LDA gives a sheet of Ge4Se3S an alloy formation energy referenced to the corresponding GeSe and GeS sheets of 3.666 meV per atom.